Nb3V2Zn in Cmmm was studied in OFR2 (remark: doubtful: it includes the strain energy of another functional's geometry), where its mixing energy relative to V5Zn and Nb5Zn in the Cmmm structure equals 33.36 meV/atom.